Simulation summary

CuCdAlS3 (C2221) by r²SCAN -> lightest principal electron mass 0.22 m_e, heaviest principal electron mass 0.24 m_e, vertical energy gap from the conduction band edge to the next band up 1.13 eV, closest approach in energy of the next band to the lowest conduction band in the vicinity of the CBM 1.05 eV, energy separation between the CBM and the opposite-spin conduction band edge 0.00 eV, effective hole mass mh* along the direction of smallest mass 2.01 m_e
thortveitite-type Sc2Ge2O7 (C2/m) by r²SCAN -> lightest principal electron mass 1.73 m_e, heaviest principal electron mass 3.44 m_e, electron density-of-states effective mass 2.78 m_e, vertical energy gap from the conduction band edge to the next band up 0.53 eV, closest approach in energy of the next band to the lowest conduction band in the vicinity of the CBM 0.26 eV, energy separation between the CBM and the opposite-spin conduction band edge 0.00 eV
chalcopyrite MgSnP2 by r²SCAN -> lightest principal electron mass 0.19 m_e, heaviest principal electron mass 0.19 m_e, vertical energy gap from the conduction band edge to the next band up 0.21 eV, closest approach in energy of the next band to the lowest conduction band in the vicinity of the CBM 0.15 eV, energy separation between the CBM and the opposite-spin conduction band edge 0.00 eV, effective hole mass mh* along the direction of smallest mass 0.56 m_e
InAlO3 (P63/mmc) by r²SCAN -> lightest principal electron mass 0.30 m_e, heaviest principal electron mass 0.31 m_e, vertical energy gap from the conduction band edge to the next band up 1.76 eV, closest approach in energy of the next band to the lowest conduction band in the vicinity of the CBM 1.45 eV, energy separation between the CBM and the opposite-spin conduction band edge 0.00 eV, effective hole mass mh* along the direction of smallest mass 1.20 m_e
ZnBe2Te3 (Cc) by r²SCAN -> lightest principal electron mass 0.27 m_e, heaviest principal electron mass 1.48 m_e, vertical energy gap from the conduction band edge to the next band up 0.45 eV, closest approach in energy of the next band to the lowest conduction band in the vicinity of the CBM 0.20 eV, energy separation between the CBM and the opposite-spin conduction band edge 0.00 eV, effective hole mass mh* along the direction of smallest mass 0.37 m_e
Cu2InBS4 (I-4) by a calculation of effective masses (r2SCAN on HSE06's structure, without spin-orbit coupling) -> lightest principal electron mass 0.24 m_e, heaviest principal electron mass 0.26 m_e, electron density-of-states effective mass 0.23 m_e, vertical energy gap from the conduction band edge to the next band up 0.85 eV, closest approach in energy of the next band to the lowest conduction band in the vicinity of the CBM 0.77 eV, energy separation between the CBM and the opposite-spin conduction band edge 0.00 eV
InAl2As3 (Cc) by r²SCAN -> lightest principal electron mass 0.12 m_e, heaviest principal electron mass 0.13 m_e, vertical energy gap from the conduction band edge to the next band up 0.33 eV, closest approach in energy of the next band to the lowest conduction band in the vicinity of the CBM 0.26 eV, energy separation between the CBM and the opposite-spin conduction band edge 0.00 eV, effective hole mass mh* along the direction of smallest mass 0.38 m_e
Cu2InAlSe2S2 (P1) by r²SCAN -> lightest principal electron mass 0.16 m_e, heaviest principal electron mass 0.19 m_e, vertical energy gap from the conduction band edge to the next band up 1.36 eV, closest approach in energy of the next band to the lowest conduction band in the vicinity of the CBM 1.28 eV, energy separation between the CBM and the opposite-spin conduction band edge 0.00 eV, effective hole mass mh* along the direction of smallest mass 0.47 m_e